Computed values

Cl_O defect in a-In-Ga-O (In/Ga = 1/5), at an O site with original bond lengths of 1.91, 2.06 and 2.07 Å (Ga–O) and 2.33 Å (In–O)
functional: HSE06 (relaxed in HSE06)
remark: a learned potential made the glass; not checked against measurements; one site in one model; includes a lasting rearrangement of the glass
reaction energy of filling the O vacancy (negative if favourable) (from ½Cl2, charge 0 when empty and +1 when filled, Fermi level at the conduction band minimum): -1.65 eV
reaction energy of filling the O vacancy (negative if favourable) (from ½Cl2, charge +2 when empty and +1 when filled, Fermi level at the conduction band minimum): -2.01 eV

unsupported 8-cation-layer ZrO2 (112) slab cleaved from the tetragonal P42/nmc phase, 1 adsorbed NH3 per face per 37 Å² surface unit cell, indices based on a 3.6 × 3.6 × 5.2 Å unit cell
functional: LDA on r2SCAN+rVV10 geometries
remark: not checked against measurements; it may have no barrier to the lower form; only metastable
surface energy (mean of both faces, relative to the crystal and free NH3 at 0 K): 1.09 J/m2
energy relative to the bulk monoclinic (P21/c) phase and free NH3 at 0 K: 370.3 meV per cation
energy change from the bare film (per NH3 taken up, negative if favorable): -1.625 eV

O atom elimination from SiOF(OH) upon gas-phase electron capture to leave the SiF(OH)⁻ anion
functional: r2SCAN-D4//ωB97X-D3(BJ)
remark: not checked against measurements
thermochemical threshold energy at 0 K: 5.52 eV

gaseous GeMe3(OiPr), name: isopropoxytrimethylgermane
functional: binary-encounter-Bethe (BEB) theory on Hartree-Fock orbitals with an ωB97M-V threshold
remark: not checked against measurements
peak total electron-impact ionization cross section: 21.3 Å²
electron energy at the peak of the ionization cross section: 76 eV

adlayer of Me-amd on Al-terminated θ-CuAl2(001), 1.83 nm² cell, Me-amd: N,N'-dimethylacetamidinate
functional: rev-vdW-DF2
work function (0.5 per nm²): 3.40 eV
mean Bader charge per adsorbate (0.5 per nm²): -0.95 e
work function (1.1 per nm²): 2.93 eV
mean Bader charge per adsorbate (1.1 per nm²): -0.97 e
work function (1.6 per nm²): 2.56 eV
mean Bader charge per adsorbate (1.6 per nm²): -0.98 e

amorphous In-Zn oxide (In:Zn = 1:2), Zn atom (neighbours O at 1.95, 1.99 and 2.18 Å; H at 1.55 Å; nearest metal Zn at 2.73 Å; 1.55 Å from the defect) at interstitial H (charge -1; as H on metal; nearest metals Zn at 1.5 Å, In at 2.2 Å, Zn at 2.5 Å, In at 2.6 Å and Zn at 2.8 Å)
functional: HSE06 on r2SCAN geometries
remark: such values missed their lab check; a learned potential made the glass; usually not the lowest form at this charge; includes a lasting rearrangement of the glass
quadrupole coupling C_Q of ⁶⁷Zn: 29.1 MHz
field-gradient asymmetry η: 0.64

decomposition CH3CH2CH* → CH3CH2C* + H* over Ni-terminated δ-Ni2Si(100), indexed with b < a < c
functional: rev-vdW-DF2
C-H distance in the transition state (breaking bond): 1.73 Å
magnitude of the transition state's imaginary frequency (rigid slab): 568 cm-1
net Bader charge on the adsorbate in the transition state: -0.82 e
zero-point correction to the forward barrier: -0.16 eV

aqueous oxidation of the Ge-Ge bond of Ge(GeH3)(SiH3)(OH)-GeH3 (a cluster model of SiGe) by HO2⁻, 3 additional explicit water molecules, 1 M etchant, stepwise oxidation, alternative to the lowest pathway found
functional: LC-ωPBE-D3(BJ)/SMD//B3LYP-D4
remark: this method missed its lab check; rough, as a constrained structure stands in for a saddle; ωB97M-V's barriers for Ge and SiGe are far above those from measured etch rates
Gibbs energy barrier at 25 °C (largest rise from the reactants or any minimum reached first): 115.6 kJ/mol

a-InGaO (In:Ga = 3:1), O atom (bonded to 2 In and 1 Ga at 1.85 to 2.17 Å), quenched sample no. 2, free of defects
functional: LAK on r2SCAN geometries
remark: such values missed their lab check; a learned potential made the glass
quadrupole coupling C_Q of ¹⁷O: 5.16 MHz

amorphous InGaZnO4 surface with OH at an areal density of 6.9 nm⁻², Cl atom (bonded to Ga of the surface; accepting an H bond from O) of reacted TaCl5 (split into Cl4Ta (on In and O) and Cl (on Ga)), θ = 0.86 nm⁻²
functional: r2SCAN ΔSCF on r2SCAN+rVV10 geometries
remark: its lab check passed, but had no case like this; one small patch, and a learned potential made the glass; the surface is metastable, as it has a lower form; other products may be lower
core-level Cl 2p3/2 binding energy (from the vacuum level of the adsorbate-free surface, calibrated to one measured line): 202.89 eV

clean AlN(10-10), gain peak (mostly the N-H stretch of weakly hydrogen-bonded NH2 bonded to Al and N) in the infrared difference spectrum (after less before, reacting groups only, field normal to the surface, 20 cm-1 line width) of the step N2H4(g) → N2H3* + H* (at two bonded surface atoms (bare Al and bare N)), A_cell = 1.2 nm²
functional: r2SCAN+rVV10
remark: the product may have lower forms
harmonic wavenumber: 3217 cm-1

a-TiO2 slab with 4.1 surface OH per nm², butanethiol adsorbed, slab cell with a surface area of 1.46 nm²
functional: rev-vdW-DF2//r2SCAN+rVV10
remark: not checked against measurements; one patch of a glass that a learned potential made
molecular adsorption energy (negative if bound): -0.98 eV

purple plague [Fm-3m], C1 (fluorite) structure, fully relaxed tensile deformation in the [111] direction
functional: r²SCAN
true tensile stress (at 1% tensile strain): 1.33 GPa
true tensile stress (at 2.5% tensile strain): 3.25 GPa
true tensile stress (at 5% tensile strain): 6.49 GPa
true tensile stress (at 7.5% tensile strain): 9.63 GPa
true tensile stress (at 10% tensile strain): 12.2 GPa
true tensile stress (at 12.5% tensile strain): 14.3 GPa

amorphous SiO2 slab terminated with OH at an areal density of 4.1 nm⁻², etch step (*O)2SiF2 + H(g) → (*O)SiF2• + *OH (H• breaking the Si-O back bond, from the O side; once the site has reacted with 1 HF), site with one Si having initial d(Si–F) = 1.57, 1.58 Å and d(Si–O) = 1.60, 1.61 Å, breaking the 1.61 Å bond, cell area 1.45 nm²
functional: HSE06-D3(BJ)//r2SCAN+rVV10
remark: this method missed its lab check on barriers; a lower path may exist; one patch of a glass that a learned potential made; one site of one small amorphous model; semilocal DFT tends to lower or remove radicals' barriers; the surface is metastable, as it has a lower form
activation barrier (from the adsorbed state): 1.51 eV
transition-state energy (relative to the separated reactants): 1.50 eV
reverse barrier: 1.09 eV
overall barrier (largest rise from any state to a later one): 1.51 eV

W(CH3)3(ads) → W(CH3)2(ads) + CH3(ads) on W(110)
functional: r2SCAN+rVV10//rev-vdW-DF2
remark: this method puts whole depositions too far uphill
reaction energy (each species adsorbed separately): -1.10 eV

Rh(acac)(CO) + H2O → RhH(acac)(OH)(CO) (gas-phase oxidative addition), acac: acetylacetonate
functional: ωB97X-D3(BJ)
Hirshfeld charge on the Rh in the first reactant: 0.26 e
O-H distance (reacting bond in the second reactant): 0.96 Å
O-H Mayer bond order (reacting bond in the second reactant): 1.00
Hirshfeld charge on the O in the second reactant: -0.33 e

aqueous [Zn(NO2)(H2O)4]⁺, octahedral, singlet, ligand bound by 2 O; ligand, in any protonation state: nitrite
functional: ωB97M-V/SMD//B3LYP-D4 with 12 explicit outer waters
total intrinsic atomic orbital charge on the outer waters: 0.48 e

the gas-phase dissociative electron attachment e⁻ + CH2ClI → CH2Cl⁻ + I
functional: ωB97M-V//ωB97X-D3(BJ)
remark: not checked against measurements
thermochemical threshold energy at 0 K: 1.36 eV

clean Cu(111), reaction SiH3(NiPr2) → SiH2(NiPr2)* + H* (SiH3(NiPr2) = (diisopropylamino)silane) at a full inhibitor layer of butanethiol (bound by BuSH → C4H9S* + ½ H2; 6.1 per nm²), lateral cell area 1.48 nm², under 10 Pa of gas
functional: transition-state theory on r2SCAN+rVV10
remark: not checked against measurements; a surface atom is drawn up, over an unknown barrier; from a constrained structure, not a true saddle; the final products' energy is unknown; with estimated vibrations
log10 of the net rate per site in s⁻¹, ignoring competing reactions (150 °C): -40.4
log10 of the net rate per site in s⁻¹, ignoring competing reactions (250 °C): -32.9
log10 of the net rate per site in s⁻¹, ignoring competing reactions (350 °C): -27.8

insertion reaction SiF4 + SiH2 → SiH2FSiF3 in the gas phase
functional: ωB97X-D3(BJ)
Hirshfeld charge on the less positive Si at the reaction site in the product: 0.37 e
Hirshfeld charge on the more positive Si at the reaction site in the product: 0.50 e

aluminum arsenide [F-43m], intrinsic stacking fault (ISF) on (111), 2×10²⁰ h⁺/cm³ in the valence band
functional: PBEsol on r2SCAN geometries
remark: not checked against measurements
fault energy: 17.2 mJ/m²

disilicon dinitride oxide [Cmc21], H_O
functional: r2SCAN with HSE06 band edges
remark: the carriers may be the host's own; a further charge may be stable; this method missed its lab check
highest stable charge: 1 e
lowest stable charge: -1 e

β-Ga2O3 (space group C2/m) doped with 6.3×10²⁰ cm⁻³ Cl substituting for 1.11% of the O, periodic array of neutral dopants, site beside 3 Ga (1 of them tetrahedral), at the undoped r2SCAN lattice, no spin-orbit coupling
functional: r²SCAN
remark: the same calculation in HSE06 missed its lab check
Fermi level above the valence band edge: 3.801 eV
rise of the absorption edge: 0.844 eV
optical effective mass of the electrons: 0.390 m_e
unscreened plasma energy: 1.50 eV

gaseous MgCp2, name: bis(cyclopentadienyl)magnesium
functional: ωB97M-V without VV10//ωB97X-D3(BJ)
dipole moment: 0.00 D